Task: estimate the r²SCAN result for an O atom (bonded to 1 In and 2 Ga at 1.91 to 2.16 Å) in amorphous In-Ga-O with In:Ga = 1:1 (non-defective cell, melt-quench realization 3) (remark: such values missed their lab check; a learned potential made the glass).
Answer: nuclear quadrupole coupling constant C_Q of ¹⁷O 3.50 MHz and EFG asymmetry parameter η 0.32

Q: What does HSE06 on r2SCAN geometries give for an O atom (bonded to 3 In and 1 Ga; 3.28 Å from the defect) at an O vacancy (charge 0; the missing O was bonded to 4 In; nearest metals In at 1.9 Å, In at 2.1 Å, In at 2.2 Å, In at 2.6 Å and In at 3.6 Å) in amorphous In-Ga oxide (In:Ga = 2:1) (remark: such values missed their lab check; a learned potential made the glass; it may ionize in a larger cell)?
A: The nuclear quadrupole coupling constant C_Q of ¹⁷O is 1.61 MHz.

Task: estimate the r²SCAN result for an O atom (neighbours Zn at 1.95 Å (which has 3 O), Zn at 1.95 Å (4 O), In at 2.17 Å (5 O), In at 2.29 Å (5 O); 3.07 Å from the defect) at an O vacancy holding one H (charge +1; as H on metal; the missing O was bonded to 4 Zn; nearest metals Zn at 1.9 Å, Zn at 2.1 Å, Zn at 2.4 Å, Zn at 2.8 Å and Zn at 2.9 Å) in amorphous In-Ga-Zn oxide (In:Ga:Zn = 1:1:4) (remark: such values missed their lab check; a learned potential made the glass; the sign means little, as η is near 1).
Answer: nuclear quadrupole coupling constant C_Q of ¹⁷O -1.07 MHz and EFG asymmetry parameter η 0.80

Q: What does LAK on r2SCAN geometries give for an O atom (neighbours Ga at 1.84 Å (which has 4 O), Ga at 1.90 Å (3 O), In at 2.10 Å (5 O); 2.87 Å from the defect) at an O vacancy holding one H (charge -1; as H on metal; the missing O was bonded to 2 Ga and 1 Zn; nearest metals Zn at 1.7 Å, Ga at 1.8 Å, Ga at 2.6 Å, Zn at 2.9 Å and In at 3.2 Å) in non-crystalline In–Ga–Zn oxide with [In]:[Ga]:[Zn] = 2:1:2 (remark: such values missed their lab check; a learned potential made the glass; it may ionize in a larger cell; metals trap two of the electrons, and in HSE06 such forms are almost never as stable as charge +1; includes a lasting rearrangement of the glass)?
A: The nuclear quadrupole coupling constant C_Q of ¹⁷O is 5.95 MHz and the EFG asymmetry parameter η is 0.35.

Task: estimate the HSE06 on r2SCAN geometries result for an O atom (bonded to 1 In, 2 Ga and 1 Zn; to 1 In and 2 Ga without the defect; 3.69 Å from the defect) at an O vacancy (charge +2; the missing O was bonded to 2 In, 1 Ga and 1 Zn; nearest metals In at 2.0 Å, Zn at 2.2 Å, Ga at 2.3 Å, In at 2.7 Å and Zn at 3.3 Å) in non-crystalline In–Ga–Zn oxide with [In]:[Ga]:[Zn] = 1:3:6 (remark: such values missed their lab check; a learned potential made the glass; includes a lasting rearrangement of the glass).
Answer: nuclear quadrupole coupling constant C_Q of ¹⁷O 3.77 MHz

Task: estimate the LAK on r2SCAN geometries result for an O atom (bonded to 1 In and 3 Zn; to 2 In and 3 Zn without the defect; 3.56 Å from the defect) at interstitial H (charge -1; as a hydroxyl; nearest metals In at 2.3 Å, Zn at 2.4 Å, Zn at 2.6 Å, In at 2.7 Å and Zn at 2.7 Å) in amorphous In-Zn oxide (In:Zn = 1:3) (remark: such values missed their lab check; a learned potential made the glass; it may ionize in a larger cell; metals trap two of the electrons, and in HSE06 such forms are almost never as stable as charge +1).
Answer: nuclear quadrupole coupling constant C_Q of ¹⁷O 0.87 MHz

Q: What does r²SCAN give for an O atom (neighbours Zn at 1.90 Å (which has 4 O), In at 2.07 Å (4 O), In at 2.08 Å (5 O); 2.93 Å from the defect) at interstitial H (charge -1; as H on metal; nearest metals In at 1.8 Å, Ga at 3.0 Å, Ga at 3.0 Å, In at 3.0 Å and Zn at 3.1 Å) in low-density amorphous InGaZnO4 (4.75 g/cm³) (remark: such values missed their lab check; a learned potential made the glass; usually not the lowest form at this charge)?
A: The nuclear quadrupole coupling constant C_Q of ¹⁷O is 3.81 MHz and the EFG asymmetry parameter η is 0.56.

Task: estimate the HSE06 on r2SCAN geometries result for an O atom (bonded to 3 In and 1 Ga; 2.76 Å from the defect) at interstitial H (charge -1; as a hydroxyl; nearest metals In at 2.7 Å, In at 2.7 Å, In at 2.7 Å, Ga at 2.8 Å and In at 3.2 Å) in amorphous In-Ga-O with In:Ga = 3:1 (remark: such values missed their lab check; a learned potential made the glass; metals trap two of the electrons, and in HSE06 such forms are almost never as stable as charge +1; includes a lasting rearrangement of the glass).
Answer: nuclear quadrupole coupling constant C_Q of ¹⁷O 2.78 MHz

Task: estimate the r²SCAN result for an O atom (bonded to 2 In and 1 Zn; to 3 In and 1 Zn without the defect; 3.35 Å from the defect) at interstitial H (charge -1; as a hydroxyl; nearest metals Zn at 2.3 Å, Zn at 2.5 Å, In at 2.6 Å, In at 2.6 Å and In at 2.9 Å) in non-crystalline In–Ga–Zn oxide with [In]:[Ga]:[Zn] = 3:1:2 (remark: such values missed their lab check; a learned potential made the glass; it may ionize in a larger cell; metals trap two of the electrons, and in HSE06 such forms are almost never as stable as charge +1).
Answer: nuclear quadrupole coupling constant C_Q of ¹⁷O 4.08 MHz and EFG asymmetry parameter η 0.44

Task: estimate the r²SCAN result for an O atom (bonded to 1 In and 3 Zn; 3.10 Å from the defect) at interstitial H (charge -1; as a hydroxyl; nearest metals Zn at 2.5 Å, Zn at 2.6 Å, In at 2.6 Å, In at 2.8 Å and Ga at 2.8 Å) in amorphous In-Ga-Zn oxide (In:Ga:Zn = 2:1:1) (remark: such values missed their lab check; a learned potential made the glass; metals trap two of the electrons, and in HSE06 such forms are almost never as stable as charge +1; includes a lasting rearrangement of the glass; the sign means little, as η is near 1).
Answer: nuclear quadrupole coupling constant C_Q of ¹⁷O -1.46 MHz and EFG asymmetry parameter η 0.93

Task: estimate the LAK on r2SCAN geometries result for an O atom (bonded to 1 In and 2 Ga; 3.84 Å from the defect) at interstitial H (charge -1; as H on metal; nearest metals In at 1.7 Å, Ga at 2.5 Å, Ga at 2.6 Å, Zn at 3.2 Å and Ga at 3.3 Å) in non-crystalline In–Ga–Zn oxide with [In]:[Ga]:[Zn] = 2:2:1 (remark: such values missed their lab check; a learned potential made the glass; usually not the lowest form at this charge; includes a lasting rearrangement of the glass).
Answer: nuclear quadrupole coupling constant C_Q of ¹⁷O 5.00 MHz

Q: What does LAK on r2SCAN geometries give for an O atom (bonded to 3 Ga; 3.74 Å from the defect) at interstitial H (charge -1; as a hydroxyl; nearest metals Ga at 2.6 Å, Ga at 2.6 Å, In at 2.8 Å, Ga at 3.1 Å and Ga at 3.1 Å) in amorphous In-Ga-O with In:Ga = 1:5 (remark: such values missed their lab check; a learned potential made the glass; metals trap two of the electrons, and in HSE06 such forms are almost never as stable as charge +1)?
A: The nuclear quadrupole coupling constant C_Q of ¹⁷O is 3.50 MHz.